Pt8Al [I4/mmm], (110) surface / r2SCAN / E_vac − E_F: 5.48 eV
cubic LiPdGa2 [Fm-3m, No. 225], (111) surface / r2SCAN / E_vac − E_F: 3.46 eV
tetragonal WSi2 [I4/mmm], (001) surface / r²SCAN+rVV10 / E_vac − E_F: 4.65 eV; vs experiment: WSi2 (I4/mmm): work function = 4.7 eV (300 K)
hexagonal Ni3InGa2 [P6/mmm, No. 191], (10-11) surface, nonmagnetic calculation / r2SCAN / E_vac − E_F: 4.35 eV
rhombohedral Dy3Se2 [R-3m, No. 166], (01-18) surface / r²SCAN+rVV10 / E_vac − E_F: 2.86 eV
TaVC [P21/m], (101) surface / r2SCAN / E_vac − E_F: 3.94 eV
hexagonal Pd2BiSb [P-6m2, No. 187], (11-22) surface / r²SCAN+rVV10 / E_vac − E_F: 4.42 eV
orthorhombic ScPd2Au [Pmmn, No. 59], (102) surface / r²SCAN+rVV10 / E_vac − E_F: 4.32 eV
cubic TaGe [P2_13, No. 198], (201) surface / r2SCAN / E_vac − E_F: 4.33 eV
orthorhombic Dy2SbSe [Pmmn, No. 59], (102) surface / r2SCAN / E_vac − E_F: 3.14 eV
L12 ScAl3 [Pm-3m, No. 221], (111) surface / r²SCAN+rVV10 / E_vac − E_F: 4.42 eV
orthorhombic Y2Co3Al9 [Cmcm, No. 63], (310) surface, nonmagnetic calculation / r2SCAN / E_vac − E_F: 3.42 eV
orthorhombic ScGe2 [Cmcm, No. 63], (151) surface / r²SCAN+rVV10 / E_vac − E_F: 3.70 eV
orthorhombic Ti5Ir [Cmmm, No. 65], (021) surface / r2SCAN / E_vac − E_F: 3.51 eV
orthorhombic CaMgPb [Pnma, No. 62], (100) surface / r²SCAN+rVV10 / E_vac − E_F: 2.30 eV
orthorhombic Y4AgS2 [Cmcm, No. 63], (012) surface / r2SCAN / E_vac − E_F: 3.52 eV